crystal & symmetry & system & method & remark & result \\
\hline
single layer of SnS-type PbGeSSe with Ge and S in the upper sublayer and Pb and Se in the lower sublayer & - & PE phase, fully optimized cell & r2SCAN+rVV10 & not checked against measurements & energy relative to the polar form 280.48 meV per 4-atom cell \\
Er-doped polar orthorhombic ZrO2 (Pca2₁) with Er on 6.25% of cation sites and charge-compensating vacancies on 1.56% of O sites & - & biaxially strained (0%) (111) film, single Zr30Er2O63 SQS, coherent polarization reversal, O-crossing path through Pbcm (cation planes traversed) & LDA & the same calculation in r2SCAN+rVV10 missed its lab check; real films switch at far lower fields & intrinsic coercive field from the path's steepest slope (forward) 17.1 MV/cm; intrinsic coercive field from the path's steepest slope (backward) 15.7 MV/cm \\
rutile SnO2 & P42/mnm & Nb on Sn's site next to a vacancy of Sn, charge -2, spin 1/2, about C1 symmetry, nucleus: Sn with 6 O at 2.06 to 2.07 Å, 3.56 Å from the atom with the most spin & HSE06 & the isotropic part lacks core polarization & principal ¹¹⁹Sn hyperfine value (smallest in size) 21.0 MHz; principal ¹¹⁹Sn hyperfine value (middle in size) 23.0 MHz; principal ¹¹⁹Sn hyperfine value (largest in size) 24.2 MHz \\
Zn5 cluster on Ta(110) & - & adsorption only, no surface reaction & r2SCAN+rVV10 & this method missed its lab check & energy of the heaped or upright form less the flat-lying form 0.67 eV \\
wurtzite GaN & P63mc & Be on Ga's site next to a vacancy of N, net spin 0 μB at charge +2 and 1 μB at charge +1 & DD-r2SCAN & one charge is never the lowest (negative U); from an extrapolated curve; such barriers missed their lab check, and real ones can be far lower & classical capture barrier from the configuration-coordinate curves (electron capture at charge +2) 0.45 eV \\
H-terminated 4H-SiC(000-1) (one H per top C atom) after adsorption of 2.0 O per nm² & - & removal of one surface atom as Si(g), lateral cell area of 0.98 nm² & RPBE//r2SCAN+rVV10 & not checked against measurements; a rebuilt layer, which a real surface needn't reach; an upper bound; on the hexagonally stacked one of this polytype's two terraces & removal energy (at the easiest site found, with any ligands taken from the surface) 8.10 eV \\
the gas-phase reaction Ru(cyclo[CHCHCHCHN])(EtCp) + Si(OH)3(Si(OH)3) → Ru(cyclo[CHCHCHCHN])(Si(OH)3) + Si(OH)3(cyclo[C(CH2CH3)CHCHCHCH]) & - & second reactant: a molecular model of an oxygen vacancy, which is an Si-Si bond; surface modeled: silica & transition-state theory with Eckart tunneling on ωB97M-V//ωB97X-D3(BJ) & not checked against measurements; in ωB97M-V at 300 °C it's limited by the products' separation, so only an upper bound; the new group bends back onto the metal, which a surface may not allow & log10 of the reaction probability per collision (100 °C, high-pressure limit) -38.5; log10 of the reaction probability per collision (200 °C, high-pressure limit) -30.2; log10 of the reaction probability per collision (300 °C, high-pressure limit) -24.8; log10 of the reaction probability per collision (400 °C, high-pressure limit) -21.0 \\
reconstructed fluorinated h-La2O3(0001) with F, after adsorption of 5.0 HF per nm² & - & lateral cell area of 1.20 nm² & r2SCAN+rVV10 & a rebuilt layer, which a real surface needn't reach; from a provisional projection & mean H-O ICOHP (added H bonded to 1 O) -9.36 eV; mean H-O bond order ICOBI (added H bonded to 1 O) 0.82 \\
CoCl2(ads) → CoCl(ads) + Cl(ads) on CoSi2(111) (Si termination, Co precoverage 5.4 nm⁻²) & - & simulation cell of 1.12 nm² in the surface plane & harmonic transition-state theory on RPBE//rev-vdW-DF2 & - & log10 of the forward rate constant in s⁻¹ (200 °C) 7.9; log10 of the forward rate constant in s⁻¹ (300 °C) 8.7; log10 of the forward rate constant in s⁻¹ (400 °C) 9.3; log10 of the backward rate constant in s⁻¹ (300 °C, per site at unit coverages) 10.7; log10 of the reaction probability per collision from the gas (300 °C) 0.0 \\
amorphous In-Ga-Zn-O (In:Ga:Zn = 1:3:6) & - & In atom (bonded to 4 O at 2.01 to 2.11 Å), no defects, quench #7 & LAK on r2SCAN geometries & such values missed their lab check, which had only other elements; a learned potential made the glass & quadrupole coupling C_Q of ¹¹⁵In -269 MHz \\
monoclinic ScAl7N8 & Cm & vanadium-on-Sc substitution, chemically ordered alloy & r2SCAN & - & unpaired electrons (charge +2) 0.0; unpaired electrons (charge +1) 1; unpaired electrons (charge 0) 2; unpaired electrons (charge -1) 3; local moment on the V atom (charge +1, in its PAW sphere) 0.95 μB; local moment on the V atom (charge 0, in its PAW sphere) 1.79 μB \\
alpha-Al2O3 & R-3c & Ge-C pair (Ge_Al–C_Al), charge -1, spin 1/2, about C3 symmetry, nucleus: Al with 6 O at 1.84 to 2.00 Å, 4.4 Å from the atom with the most spin, mean of 3 alike & r2SCAN on HSE06 geometries & this charge is never the stable one; the isotropic part lacks core polarization & isotropic ²⁷Al hyperfine coupling a 7.29 MHz; axial ²⁷Al hyperfine coupling b (A∥ = a + 2b) 0.59 MHz \\
HfO2 (amorphous) on MoS2 (monolayer) & - & O vacancy (charge +2; 4.2 Å into the amorphous HfO2 from the interface; nearest its centre are O at 1.8 Å, Hf at 2.3 Å and Hf at 2.4 Å) in a stack & PBEsol on HSE06+D3(BJ) geometries & atoms' shifts narrowly missed their lab check; one small model of the interface & initial-state Hf 4f binding-energy shift caused by the defect (one atom 3.5 Å from the defect's centre) 0.20 eV; initial-state O 1s binding-energy shift caused by the defect (one atom 3.6 Å from the defect's centre) 0.19 eV \\
amorphous In-Ga-Zn-O (In:Ga:Zn = 4:1:1) & - & O atom (neighbours In at 2.10 Å (which has 6 O), In at 2.22 Å (6 O), In at 2.24 Å (6 O), In at 2.30 Å (5 O); 2.74 Å from the defect) at an O vacancy holding one H (charge -1; as H on metal; the missing O was bonded to 4 In; nearest metals In at 1.9 Å, In at 1.9 Å, In at 2.2 Å, In at 2.7 Å and In at 3.9 Å) & LAK on r2SCAN geometries & such values missed their lab check; a learned potential made the glass; it may ionize in a larger cell; metals trap two of the electrons, and in HSE06 such forms are almost never as stable as charge +1 & quadrupole coupling C_Q of ¹⁷O -2.82 MHz; field-gradient asymmetry η 0.48 \\
amorphous InZnO_x (In/Zn = 1/2) & - & In atom (neighbours O at 2.04, 2.09, 2.14, 2.23 and 2.26 Å; nearest metal Zn at 3.03 Å; 3.67 Å from the defect) at an O vacancy with one H 2.4 Å away (charge 0; as H on metal; the missing O was bonded to 2 In and 1 Zn; the metals nearest to the vacant site are In at 1.8 Å, Zn at 1.8 Å, In at 2.4 Å, In at 3.1 Å and Zn at 3.7 Å) & r2SCAN & not checked against measurements; a learned potential made the glass; this method's Ga and In couplings were 30 to 70% too small in two measured radicals; the isotropic part lacks core polarization; this form is never the stable one in HSE06 & isotropic ¹¹⁵In hyperfine coupling 29.6 MHz; principal ¹¹⁵In hyperfine value (smallest in size) 27.9 MHz; principal ¹¹⁵In hyperfine value (middle in size) 28.6 MHz; principal ¹¹⁵In hyperfine value (largest in size) 32.2 MHz \\
fluorinated anatase TiO2(101), with 10.3 F per nm² & - & reaction TiI2* + 2 F* → Ti vacancy + TiF2I2(g) at a top Ti atom (originally bonded to 4 O and 2 F), 1.16 nm² cell & r2SCAN+rVV10 & not checked against measurements; a state may be metastable & desorption energy of the etch product 3.34 eV \\
Sn solute at the Σ9(114)[1-10] STGB in fcc Rh & - & one segregated atom for every 1.23 nm² of boundary & PBEsol & only its sign in r2SCAN was checked against measurements; the fracture surfaces are metastable & Rice-Wang change in the work of separation per solute atom (negative if embrittling) (solute at its most stable site on either fracture surface) -1.28 eV \\
tetragonal Hf0.5Zr0.5O2 in P42/nmc with Sr at 3.12% of the cation sites, compensating O vacancies at 1.56% and non-compensating O vacancies at 1.56% of the O sites & - & stress-free, Zr16Hf15SrO62 SQS supercell, one configuration & r2SCAN+rVV10 & not checked against measurements; the tetragonal cell is distorted, and is tetragonal only on average & shortest edge of the pseudocubic cell 5.093 Å; middle edge of the pseudocubic cell 5.097 Å; longest edge of the pseudocubic cell 5.160 Å \\
tetragonal HfSiO4 & I41/amd & vacancy-Si pair (V_O–Si_Hf), charge +1, spin 1/2, about Cs symmetry, nucleus: O with 1 Si at 1.63 Å and 2 Hf at 2.09 to 2.31 Å, 3.27 Å from the atom with the most spin, mean of 2 alike & r2SCAN on HSE06 geometries & this charge is never the stable one & net spin on the atom (in its Voronoi cell) 0.019 electrons \\
amorphous InGaO_x (In/Ga = 1/5) & - & O atom (bonded to 4 Ga; 3.96 Å from the defect) at interstitial H (charge +1; as a hydroxyl; nearest metals Ga at 2.3 Å, Ga at 2.5 Å, Ga at 2.6 Å, Ga at 2.7 Å and Ga at 2.9 Å) & HSE06 on r2SCAN geometries & such values missed their lab check; a learned potential made the glass & quadrupole coupling C_Q of ¹⁷O -2.43 MHz \\
atomic F coadsorbed with a pre-existing C2H5 adlayer (2.9 nm⁻²) on Al-terminated Al3Ta(110) & - & simulation cell of 1.4 nm² in the surface plane & RPBE//rev-vdW-DF2 & the same calculation in rev-vdW-DF2 missed its lab check on clean surfaces & adsorption energy (negative if bound) -4.95 eV; change in adsorption energy from the clean surface (positive if weaker) 0.17 eV \\
WSi2 & I4/mmm & N trapped at a vacancy of W & PBEsol on rescaled r2SCAN geometries & not checked against measurements & log10 of the vacancies per host atom needed to trap half of the N (100 °C) -31.8; log10 of the vacancies per host atom needed to trap half of the N (400 °C) -18.1; log10 of the vacancies per host atom needed to trap half of the N (800 °C) -11.7 \\
short-circuited TiN(111)/Hf0.5Zr0.5O2(001)/TiN(111) capacitor with a polar Pca2_1 film and Ti-terminated electrodes & - & 8 cation planes thick, ordered alloy, rock-salt TiN strained to fit the film, abrupt single-domain model, polarization counted from cubic fluorite, with Ti in place of all the outermost cations at its top interface, polarized toward the top interface & PBEsol on r2SCAN+rVV10 geometries & not checked against measurements; sensitive to spin; electrons in the film probably pin an interface's barrier; the film became distorted at an interface; the reference film became distorted at an interface & shift of the top interface's electron barrier from the stoichiometric interface's 0.28 eV \\
the aqueous cleavage of the Si-C bond of SiF3-C2H5 (a cluster model of a low-k film, as made or after a plasma) by OH⁻ & - & 3 further explicit waters, etchant at 1 mol/L, associative path & PBE0-D3(BJ)/SMD//B3LYP-D4 & this method missed its lab check & Gibbs energy of the reactant complex relative to the separated reactants (25 °C) 35.5 kJ/mol; Gibbs energy of the first transition state relative to the separated reactants (Si-O forms and H transfer, 25 °C) 38.8 kJ/mol; Gibbs energy of the intermediate relative to the separated reactants (adduct, 25 °C) -36.3 kJ/mol; Gibbs energy of the second transition state relative to the separated reactants (Si-O forms, Si-C breaks and H transfer, 25 °C) 101.2 kJ/mol; Gibbs energy of the product complex relative to the separated reactants (25 °C) -136.9 kJ/mol \\